First-principles data

With PBEsol, we obtain for monoclinic HfTi3Si4 (P2_1/m) a density of electronic states g(E) within roughly 0.4 eV on either side of the Fermi level of 0.392 states/eV per atom.
With PBE, we obtain for cubic Nb4Co2B (Fd-3m) a largest atomic spin magnetic moment of 0.620 Bohr magnetons.